Computed values

monoclinic (P21/c) HfO2, clamped to the polar phase's (111) plane at -3% biaxial strain, in its own lowest orientation; DFT (LDA) (remark: not checked against measurements; the monoclinic phase is strongly distorted); average low-frequency dielectric constant at constant strain: 19.2; clamped out-of-plane static permittivity, long axis ≈55° and twofold axis ≈55° from the film normal, normal within its acute angle: 18.7; direction-averaged optical permittivity: 4.98; lowest principal static κ at fixed strain: 15.1; median principal value of the static relative permittivity tensor, constant strain: 18.5; highest principal static relative permittivity at constant strain: 23.9
non-crystalline HfF₄, reaction Hf(NH3)* + 4 F* → Hf vacancy + HfF4(NH3)(g) at a top Hf atom (originally bonded to 6 F), 1.39 nm² surface cell; HSE06-D3(BJ)//r2SCAN+rVV10 (remark: not checked against measurements; one site of one small amorphous model); energy required for desorption of the etch product: 3.32 eV
amorphous phase of In-Ga-Zn-O with 2:1:3 cation stoichiometry, O atom (bonded to 1 In and 3 Zn; 3.69 Å from the defect) at interstitial H (charge +1; as a hydroxyl; nearest metals Zn at 2.3 Å, Zn at 2.3 Å, Zn at 2.7 Å, Zn at 2.7 Å and Ga at 2.8 Å); DFT-r2SCAN (remark: such values missed their lab check; a learned potential made the glass); ¹⁷O quadrupole coupling constant (C_Q): 4.75 MHz; EFG asymmetry parameter η: 0.42
an adlayer of atomic I on Si-terminated HfSi(210) (axes b < c < a), 1.07 nm² cell; harmonic free energies on optB88-vdW//rev-vdW-DF2 (remark: not checked against measurements; rough, and ignores reactions); equilibrium surface coverage at 200 °C under 10 Pa of I2: 6.5 per nm²; equilibrium surface coverage at 300 °C under 10 Pa of I2: 6.5 per nm²; equilibrium surface coverage at 400 °C under 10 Pa of I2: 6.5 per nm²